amorphous indium zinc oxide with an atomic In:Zn ratio of 1:2, O atom (neighbours Zn at 1.99 Å (which has 4 O), In at 2.14 Å (6 O), In at 2.17 Å (6 O), In at 2.17 Å (5 O)), no defects, quench #1, broadening = 1 eV, energy calibrated to expt. ZnO peak | r2SCAN with a full core hole (remark: not checked against measurements; a learned potential made the glass) | O K-edge XAS peak cross-section (1st of 2 peaks): 1.02 Mb | absolute height of the 2nd of 2 peaks in the oxygen K-edge absorption spectrum: 0.70 Mb
amorphous Ga-Zn oxide (Ga:Zn = 1:2), Ga atom (bonded to 4 O; 3.39 Å from the defect) at an O vacancy (charge 0; the missing O was bonded to 1 Ga and 3 Zn; nearest metals Ga at 1.4 Å, Zn at 2.0 Å, Zn at 2.4 Å, Zn at 2.5 Å and Ga at 3.4 Å) | LAK on r2SCAN geometries (remark: such values missed their lab check; a learned potential made the glass; includes a lasting rearrangement of the glass) | NQCC C_Q for Ga-71: 7.9 MHz
amorphous In-Ga-Zn oxide (In:Ga:Zn = 2:1:2), O atom (bonded to 2 In and 2 Zn; 2.92 Å from the defect) at interstitial H (charge +1; as a hydroxyl; nearest metals Zn at 2.4 Å, Zn at 2.5 Å, Zn at 2.5 Å, In at 2.6 Å and In at 3.0 Å) | r2SCAN (remark: not checked against measurements; a learned potential made the glass; includes a lasting rearrangement of the glass; without the cell's charged background, about 0.2 eV higher per unit of positive charge; with the core hole its sign may differ) | ΔE$_{B}$(O 1s, initial state) with respect to the pristine-film O average: -0.19 eV | initial-state O 1s core-level binding energy shift relative to the same atom in the defect-free structure: -0.03 eV
Mo(110) with no preadsorbed species, band of the Mo-O stretch of O bonded to Mo (one mode per cell) at the reacting site after the step MoOCl4 → MoOCl3* + Cl*, cell covering 1.1 square nanometres | PBEsol (remark: not checked against measurements; the product may have lower forms) | IR intensity per cell with the field normal to the surface: 59 km/mol